r²SCAN run on low-density a-InGaZnO4 model with ρ = 5.24 g·cm⁻³, O atom (bonded to 1 In, 1 Ga and 1 Zn; 3.69 Å from the defect) at an O vacancy (charge +2; the missing O was bonded to 1 Ga and 2 Zn; nearest metals Zn at 2.1 Å, Zn at 3.1 Å, Zn at 3.3 Å, Zn at 3.4 Å and In at 3.4 Å) (remark: such values missed their lab check; a learned potential made the glass; includes a lasting rearrangement of the glass) finished: electric quadrupole coupling constant C_Q of the O-17 nucleus = 4.53 MHz, EFG asymmetry parameter η = 0.52